Calculated properties

The initial uptake of HfCl4 after the inhibitor benzaldehyde (100 Pa; a full layer wherever it stays) on W(110) (clean) vs. a-SiO2 (4.1 OH nm⁻²) (precursor pressure at the surface 10 Pa) was studied in transition-state theory on rev-vdW-DF2//r2SCAN+rVV10 (no better than guessing on published processes) (remark: this method missed its lab check on sticking probabilities; first steps on ideal surfaces, not a film's selectivity; one patch of a glass that a learned potential made; the limits are for a further step that takes 1 s or no time; the slab has a lower form; this approach missed its lab check on selectivity; uptake on W(110) is rough), where its lower estimate of log10 of the relative uptake rate, W(110) vs. SiO2, at T = 150 °C equals -2.3, its lower estimate of log10 of the relative uptake rate, W(110) vs. SiO2, at T = 250 °C equals -4.9, its lower estimate of log10 of the relative uptake rate, W(110) vs. SiO2, at T = 350 °C equals -6.3, its upper limit of log10 of the uptake rate on W(110) over that on SiO2 at 150 °C equals 0.1, its upper limit of log10 of the uptake rate on W(110) over that on SiO2 at 250 °C equals 0.4 and its upper limit of log10 of the uptake rate on W(110) over that on SiO2 at 350 °C equals 1.0.